Relaxed structures from a DFT study of a C vacancy near the interface of nitrided SiO2 on the polar faces of 4H-SiC

They can include metastable forms and reference structures, such as a clean host or a free molecule. Learned potentials proposed many of the starting structures, and made any amorphous part.

A periodic cell (C165H6N26O124Si244, charge +1, net moment 1 μB), relaxed in HSE06:
565
Lattice="10.6704 11.089 0 -11.524 11.089 0 -0.4669 -0.38 26.8402" pbc="T T T"
C -3.531 11.795 0.561
C 7.566 11.797 0.561
C 3.293 7.301 0.702
C 0.207 7.953 0.69
C -9.489 13.159 0.728
C 1.607 13.157 0.732
C 2.861 18.39 0.716
C -0.22 19.042 0.706
C -0.965 2.947 0.818
C -4.759 6.523 0.768
C -1.391 14.034 0.822
C -5.18 17.616 0.765
C 1.219 5.07 0.879
N -2.722 8.794 0.913
N 8.384 8.797 0.925
N -5.689 9.573 0.896
N 5.413 9.576 0.897
N -0.549 10.977 0.922
N 10.549 10.978 0.927
N -6.513 12.472 0.949
C 0.79 16.156 0.891
N -1.848 5.831 1.032
N -8.645 10.257 0.971
N 2.456 10.258 0.966
N 4.584 12.475 0.953
N -4.423 14.704 0.997
N 6.67 14.704 0.997
N -7.323 15.383 0.995
N 3.768 15.382 1.004
N -2.271 16.92 1.038
Si -6.07 7.861 1.305
Si 5.032 7.864 1.301
Si 1.995 8.559 1.343
Si -1.048 9.295 1.312
Si -3.991 10.015 1.275
Si 7.109 10.017 1.278
Si -1.791 12.229 1.327
Si 9.305 12.232 1.323
Si -1.469 20.386 1.325
Si 0.769 3.343 1.433
Si -2.321 4.144 1.449
Si 2.951 5.528 1.437
Si -3.05 7.084 1.421
Si -6.954 10.765 1.382
Si 4.143 10.767 1.385
Si -9.943 11.423 1.373
Si 1.154 11.421 1.377
Si -4.836 12.997 1.367
Si 6.258 12.999 1.37
Si -7.758 13.688 1.375
Si 3.335 13.686 1.385
Si 0.342 14.427 1.444
Si 2.52 16.614 1.449
Si -3.471 18.174 1.425
Si 1.564 19.649 1.36
Si -0.159 6.26 1.478
Si -2.743 15.231 1.453
Si -5.675 15.877 1.451
Si 5.416 15.874 1.457
Si -0.584 17.345 1.491
C -6.106 7.781 3.22
C 4.998 7.783 3.214
C 1.994 8.506 3.24
C -0.971 9.246 3.224
C -3.969 10.036 3.204
C 7.134 10.039 3.206
C -1.838 12.228 3.23
C 9.259 12.23 3.228
C -1.386 20.342 3.247
C 0.749 3.349 3.301
C -2.266 4.095 3.316
C 2.887 5.577 3.304
C -0.119 6.3 3.328
C -3.12 7.064 3.295
C -6.954 10.74 3.269
C 4.145 10.741 3.27
C -9.941 11.486 3.267
C 1.154 11.475 3.266
C -4.809 12.951 3.258
C 6.288 12.952 3.262
C -7.804 13.695 3.27
C 3.288 13.688 3.28
C 0.322 14.429 3.311
C -2.689 15.183 3.319
C -5.661 15.93 3.315
C 5.429 15.925 3.322
C 2.455 16.664 3.317
C -0.544 17.385 3.342
C -3.539 18.157 3.299
C 1.561 19.604 3.266
Si 0.299 1.624 3.876
Si 2.458 3.844 3.913
Si -0.551 4.576 3.923
Si -3.541 5.336 3.933
Si 4.588 6.074 3.912
Si 1.592 6.798 3.913
Si -1.409 7.548 3.913
Si -4.399 8.305 3.873
Si 6.702 8.307 3.873
Si -7.386 9.013 3.88
Si 3.711 9.014 3.874
Si 0.722 9.746 3.882
Si -2.259 10.493 3.857
Si 8.84 10.496 3.861
Si -5.247 11.237 3.892
Si 5.852 11.237 3.893
Si -8.228 11.975 3.886
Si 2.861 11.965 3.905
Si -0.125 12.699 3.897
Si -3.113 13.447 3.901
Si 7.983 13.449 3.902
Si -6.087 14.191 3.901
Si 5.002 14.184 3.912
Si 2.028 14.925 3.928
Si -0.974 15.655 3.937
Si -3.961 16.427 3.933
Si 4.156 17.159 3.921
Si 1.164 17.886 3.928
Si -1.829 18.637 3.924
Si 0.303 20.86 3.907
C 0.289 1.647 5.771
C 2.451 3.847 5.796
C -0.554 4.59 5.799
C -3.542 5.329 5.812
C 4.585 6.072 5.798
C 1.588 6.8 5.802
C -1.414 7.546 5.798
C -4.407 8.287 5.781
C 6.7 8.29 5.781
C -7.389 9.012 5.789
C 3.712 9.009 5.781
C 0.725 9.741 5.779
C -2.267 10.484 5.763
C 8.842 10.487 5.768
C -5.256 11.232 5.796
C 5.853 11.231 5.793
C -8.208 11.992 5.784
C 2.864 11.967 5.798
C -0.127 12.699 5.788
C -3.112 13.443 5.793
C 7.992 13.442 5.798
C -6.077 14.199 5.787
C 5.009 14.185 5.801
C 2.021 14.93 5.81
C -0.973 15.662 5.815
C -3.958 16.424 5.812
C 4.152 17.157 5.807
C 1.159 17.897 5.818
C -1.824 18.642 5.81
C -10.353 9.803 5.853
Si 0.73 3.371 6.388
Si -2.264 4.091 6.406
Si 2.88 5.577 6.41
Si -0.13 6.319 6.407
Si -3.12 7.054 6.421
Si -6.104 7.786 6.424
Si 4.997 7.792 6.42
Si 2.008 8.521 6.423
Si -0.983 9.265 6.413
Si -3.974 10.002 6.41
Si 7.131 10.003 6.411
Si -6.964 10.733 6.415
Si 4.142 10.733 6.416
Si 1.155 11.462 6.402
Si -9.915 11.582 6.375
Si -1.835 12.201 6.398
Si 9.271 12.2 6.394
Si -4.816 12.954 6.418
Si 6.285 12.95 6.421
Si -7.774 13.718 6.392
Si 3.303 13.692 6.417
Si 0.31 14.424 6.415
Si -2.689 15.175 6.411
Si -5.664 15.925 6.421
Si 5.425 15.915 6.427
Si 2.449 16.657 6.423
Si -0.554 17.395 6.42
Si -3.539 18.148 6.424
Si 1.585 19.616 6.439
Si -1.403 20.362 6.426
C -1.338 1.082 8.277
C 0.723 3.353 8.266
C -2.267 4.084 8.277
C -5.248 4.819 8.314
C 2.879 5.568 8.288
C -0.135 6.314 8.282
C -3.12 7.044 8.313
C -6.114 7.776 8.317
C 4.995 7.779 8.311
C 2.004 8.514 8.32
C -0.987 9.263 8.306
C -3.995 9.997 8.304
C 7.137 9.992 8.306
C -7.031 10.738 8.317
C 4.144 10.725 8.313
C 1.157 11.451 8.281
C -1.84 12.189 8.276
C -4.828 12.945 8.306
C 6.302 12.945 8.31
C -7.775 13.701 8.267
C 3.314 13.687 8.294
C 0.311 14.418 8.296
C -2.701 15.171 8.282
C -5.675 15.911 8.309
C 2.45 16.644 8.301
C -0.564 17.381 8.295
C -3.541 18.13 8.317
C 1.565 19.577 8.335
C -1.398 20.325 8.317
Si -9.487 13.197 8.774
Si -1.002 2.837 8.86
Si -3.962 3.591 8.936
Si 1.167 5.112 8.882
Si -1.829 5.805 8.929
Si -4.826 6.544 8.947
Si 0.288 8.026 8.949
Si -2.695 8.772 8.94
Si 5.422 9.495 8.948
Si -0.545 10.982 8.935
Si -3.543 11.716 8.934
Si 7.581 11.705 8.941
Si 4.58 12.449 8.941
Si -6.535 12.454 8.937
Si 1.613 13.16 8.889
Si -1.433 13.92 8.867
Si -4.397 14.677 8.935
Si -7.379 15.429 8.943
Si 0.737 16.171 8.896
Si -2.26 16.881 8.938
Si -5.253 17.635 8.945
Si -7.805 7.259 8.971
Si 3.288 7.284 8.954
Si -5.701 9.49 8.954
Si -8.698 10.157 9.035
Si 2.431 10.235 8.955
Si 3.72 15.409 8.953
Si -0.142 19.076 8.968
Si -3.121 19.85 8.951
Si -0.971 21.995 9.004
C -1.018 2.825 10.702
C 1.165 5.096 10.736
C -9.495 13.104 10.66
C 1.621 13.148 10.747
C -1.441 13.916 10.713
C -3.958 3.592 10.826
C -1.825 5.795 10.827
C -4.824 6.539 10.84
C -2.686 8.775 10.83
C -5.69 9.476 10.847
C 5.415 9.477 10.845
C -0.536 10.986 10.838
C -3.539 11.716 10.828
C 7.566 11.713 10.83
C -6.535 12.441 10.824
C 4.569 12.448 10.832
C -4.39 14.678 10.826
C -7.385 15.405 10.844
C 0.738 16.187 10.754
C -2.255 16.879 10.837
C -5.253 17.624 10.837
C -3.112 19.856 10.838
C -7.819 7.257 10.871
C 3.278 7.263 10.857
C 0.278 8.012 10.854
C -8.678 10.204 10.902
C 2.424 10.223 10.863
C -11.638 10.971 10.868
C 3.721 15.409 10.859
C -0.151 19.09 10.87
Si 0.73 3.316 11.104
Si 0.305 14.412 11.144
Si -1.396 1.143 11.442
Si -2.233 4.06 11.43
Si -3.107 7.043 11.432
Si -1.816 12.225 11.435
Si -4.825 12.954 11.437
Si 6.273 12.957 11.438
Si -7.826 13.67 11.429
Si -2.661 15.141 11.438
Si -3.539 18.122 11.439
Si -5.232 4.815 11.48
Si 2.842 5.533 11.482
Si -0.121 6.27 11.479
Si -6.113 7.741 11.5
Si 4.984 7.744 11.491
Si -9.119 8.463 11.51
Si 1.983 8.489 11.482
Si -0.981 9.275 11.473
Si -3.979 9.994 11.453
Si 7.117 9.991 11.458
Si -6.95 10.718 11.472
Si 4.14 10.72 11.461
Si -9.939 11.467 11.514
Si 1.163 11.477 11.503
Si 3.279 13.681 11.462
Si -5.663 15.901 11.474
Si 2.416 16.614 11.498
Si -0.552 17.345 11.499
Si -1.414 20.341 11.495
C 0.75 3.301 12.83
C 0.305 14.407 12.866
C -1.369 1.164 13.331
C -2.189 4.04 13.341
C -3.097 7.051 13.293
C -3.991 10.001 13.335
C 7.107 10.002 13.339
C 4.136 10.704 13.348
C -1.799 12.251 13.331
C -4.845 12.964 13.302
C 6.258 12.967 13.305
C -7.844 13.685 13.339
C -3.528 18.138 13.299
C -5.189 4.824 13.391
C 2.823 5.491 13.415
C -0.125 6.24 13.426
C -6.13 7.712 13.416
C 4.966 7.713 13.408
C -9.134 8.468 13.382
C 1.966 8.475 13.364
C -0.987 9.304 13.379
C -6.962 10.702 13.353
C 3.261 13.693 13.368
C -2.624 15.128 13.352
C -5.622 15.911 13.384
C 2.396 16.579 13.432
C -0.558 17.327 13.448
C -1.416 20.39 13.392
C -9.933 11.495 13.484
C 1.164 11.497 13.487
Si 0.359 1.831 13.877
Si -2.691 2.353 13.92
Si 2.213 3.725 13.858
Si -0.365 4.369 13.861
Si -3.427 5.324 13.916
Si -1.418 7.574 13.95
Si -7.416 8.971 13.933
Si 3.681 8.974 13.922
Si -2.297 10.546 13.941
Si 8.798 10.547 13.945
Si -5.27 11.243 13.944
Si 5.826 11.246 13.944
Si -0.071 12.917 13.889
Si -3.121 13.436 13.92
Si 1.781 14.812 13.884
Si -0.803 15.456 13.897
Si -3.861 16.41 13.921
Si 4.549 5.953 14.047
Si -4.396 8.255 13.966
Si 6.695 8.255 13.966
Si -8.191 11.97 13.997
Si 2.907 11.97 14.002
Si -6.108 14.208 13.976
Si 4.994 14.21 13.989
Si -1.851 18.658 13.963
Si -6.545 5.95 14.057
Si 1.566 6.723 14.076
Si -10.383 9.729 14.072
Si 0.717 9.734 14.063
Si 1.136 17.805 14.095
C 0.737 3.293 15.147
C 0.304 14.375 15.18
H -4.38 8.251 15.445
H 6.708 8.252 15.446
O -3.127 5.444 15.525
O 3.484 8.931 15.542
O -3.562 16.535 15.53
O -2.706 2.188 15.556
O -7.619 8.935 15.552
O -2.556 10.733 15.572
O 8.547 10.739 15.575
O -7.889 12.061 15.615
O 3.214 12.054 15.623
O -3.141 13.273 15.556
O 4.546 5.67 15.684
N -1.586 7.768 15.66
N -5.23 11.5 15.682
N 5.872 11.501 15.682
N -6.164 14.192 15.734
N 4.947 14.19 15.748
O 4.124 16.756 15.693
N -2.022 18.859 15.67
N 0.738 9.417 15.803
N 0.303 20.51 15.812
N 1.633 6.786 15.851
N 1.203 17.878 15.869
H 0.715 3.273 16.234
Si -3.608 11.839 16.187
Si 7.492 11.845 16.187
Si -8.974 8.433 16.292
Si 2.13 8.428 16.28
Si -6.473 12.556 16.283
Si 4.627 12.553 16.289
H 0.287 14.345 16.267
Si -2.098 6.311 16.423
Si -2.535 17.401 16.432
O -0.727 5.435 16.685
Si -0.614 8.769 16.69
Si -6.514 15.582 16.727
Si 4.59 15.58 16.735
O -1.163 16.53 16.698
Si -1.051 19.86 16.699
Si 0.615 6.25 17.173
Si 0.181 17.342 17.186
O -4.967 5.175 17.703
O -2.865 6.76 17.74
O 0.032 7.675 17.71
O -5.402 16.263 17.7
O -3.305 17.852 17.747
O -0.4 18.77 17.72
O -8.523 8.444 17.818
O 2.585 8.42 17.806
O -1.304 9.694 17.819
O -3.616 11.955 17.764
O 7.484 11.961 17.763
O -7.6 15.017 17.831
O 3.503 15.016 17.838
O -1.749 20.781 17.826
O -6.623 12.608 17.896
O 4.475 12.604 17.902
Si -4.21 6.345 18.518
Si -4.649 17.43 18.524
O 1.157 5.653 18.603
O 0.726 16.746 18.613
O -5.121 7.672 18.69
O 5.96 7.665 18.701
O 0.293 0.648 18.817
O -0.161 11.754 18.833
Si -7.527 13.674 18.75
Si 3.567 13.67 18.752
O 2.083 13.072 18.944
O -9.007 13.074 18.956
Si -1.084 10.471 19.215
Si -1.506 21.565 19.215
Si 2.461 8.856 19.34
O -5.08 10.337 19.305
O 6.037 10.331 19.305
Si -3.906 11.459 19.264
Si 7.196 11.468 19.265
Si -8.631 8.856 19.36
O -9.014 10.424 19.399
O 2.054 10.418 19.351
Si -9.799 11.83 19.571
Si 1.288 11.83 19.558
Si -5.56 8.834 19.732
Si 5.531 8.837 19.735
O -2.534 10.807 19.763
O 8.58 10.847 19.772
O -3.648 5.806 19.925
O -4.081 16.889 19.928
Si 0.684 6.375 20.021
O -7.148 8.756 19.976
O 3.941 8.786 19.968
Si 0.253 17.467 20.032
O -0.951 6.202 20.121
O 1.427 7.837 20.073
O -4.102 12.801 20.135
O 6.98 12.81 20.132
O -1.382 17.296 20.123
O 0.999 18.927 20.085
O -6.904 13.875 20.217
O 4.179 13.867 20.224
O -0.377 9.828 20.564
O -0.803 20.918 20.564
Si -2.289 5.505 20.748
Si -2.718 16.593 20.749
O -2.174 3.877 20.849
O -2.597 14.966 20.848
O -4.875 8.467 21.139
O 6.201 8.465 21.147
O -10.116 11.974 21.165
O 1.002 11.96 21.16
Si -3.187 2.701 21.329
Si -3.606 13.787 21.33
O 1.195 5.672 21.394
O 0.76 16.764 21.405
Si -6.396 13.701 21.738
Si 4.696 13.7 21.742
Si -10.891 10.697 21.83
Si 0.213 10.694 21.827
O -4.977 14.47 21.879
O 6.114 14.472 21.88
O -2.53 6.105 22.22
O -3.476 10.418 22.164
O 7.615 10.413 22.156
O -6.083 12.167 22.171
O 5.014 12.167 22.177
O -2.953 17.194 22.222
O -2.465 1.833 22.495
Si -4.477 9.209 22.499
Si 6.612 9.207 22.503
O -2.885 12.927 22.501
O -0.573 0.067 22.775
O -9.836 9.939 22.8
O 1.26 9.933 22.803
O -0.991 11.165 22.769
O -7.528 14.216 22.753
O 3.567 14.216 22.759
Si 1.297 5.784 22.997
Si -2.548 11.425 23.004
Si 8.54 11.42 22.999
Si 0.867 16.873 23.008
O -5.76 9.818 23.26
O 5.339 9.821 23.274
O 7.347 8.149 23.429
O -3.749 8.151 23.43
O 1.845 4.374 23.53
Si -3.363 6.6 23.489
O 2.341 6.923 23.459
Si -6.23 11.328 23.546
O 1.412 15.46 23.535
Si -3.787 17.688 23.491
O 1.916 18.007 23.47
Si 4.863 11.331 23.552
O -4.699 5.709 23.69
O -5.119 16.792 23.689
O -0.088 6.115 23.751
O -0.514 17.209 23.765
O -7.788 11.306 23.887
O 3.304 11.307 23.888
Si 3.194 3.67 24.032
Si 2.763 14.758 24.038
Si -9.06 10.37 24.161
Si 2.035 10.368 24.164
O -2.894 11.11 24.571
O 8.188 11.108 24.567
O -6.516 7.325 24.707
O 4.585 7.323 24.689
O 4.201 4.689 24.782
Si -5.806 5.872 24.842
Si 5.295 5.871 24.837
O -2.453 6.538 24.803
Si -8.111 7.532 24.807
Si 2.991 7.531 24.796
O -5.374 11.956 24.791
O 5.715 11.964 24.799
O 3.767 15.782 24.785
O -2.879 17.631 24.808
O -8.545 9.063 24.932
O 2.555 9.06 24.932
Si -0.968 6.055 25.105
O -10.006 11.238 25.135
O 1.089 11.237 25.137
O -8.872 13.64 25.071
O 2.225 13.638 25.076
Si -1.397 17.146 25.117
O -0.044 2.177 25.232
O -0.47 13.268 25.235
O -2.816 2.367 25.368
O -3.242 13.457 25.372
O -1.117 4.479 25.492
Si -3.912 11.957 25.52
Si 7.179 11.959 25.52
O -1.546 15.569 25.499
Si 1.434 1.668 25.686
Si 1.007 12.756 25.692
Si -1.358 2.92 25.839
Si -1.783 14.008 25.844
O 2.546 6.724 26.141
O -0.297 7.147 26.139
O -4.992 5.877 26.231
O -5.414 16.974 26.227
O 2.107 17.822 26.155
O -0.729 18.238 26.155
H 0.792 4.698 26.631
H 0.362 15.783 26.642
